1. BaO$_{16}$Ti$_8$ in No. 2: r²SCAN+U principal EFG component V$_{zz}$ at the Ba site 7.25 ×10²¹ V/m², quadrupole asymmetry parameter for barium 0.91, absolute value of the nuclear quadrupole coupling constant of barium 41.3 MHz, highest nuclear quadrupole resonance frequency of barium 23.4 MHz